According to collision-limit rate theory on ωB97M-V//ωB97X-D3(BJ), ScBr3 + SiHCl3 → Sc(SiCl3)Br2 + HBr (silylation, gas phase) (remark: not checked against measurements; no saddle was found, and the real rate may be far lower; an atom bridges the metal and another atom in the product) has an upper bound on log₁₀(k∞/k_coll) at 100 °C of -20.7, an upper bound on log₁₀(k∞/k_coll) at 200 °C of -16.5, an upper bound on log₁₀(k∞/k_coll) at 300 °C of -13.7 and an upper bound on log₁₀(k∞/k_coll) at 400 °C of -11.8.

According to collision-limit rate theory on ωB97M-V//ωB97X-D3(BJ), the gas-phase protolysis InCl3 + CH3CH(CH3)OH → In(CH3CH(CH3)O)Cl2 + HCl (remark: this method missed its lab check on rates; no saddle was found, and the real rate may be far lower) has an upper bound on log₁₀(k∞/k_coll) at 100 °C of -11.6, an upper bound on log₁₀(k∞/k_coll) at 200 °C of -9.5, an upper bound on log₁₀(k∞/k_coll) at 300 °C of -8.1 and an upper bound on log₁₀(k∞/k_coll) at 400 °C of -7.2.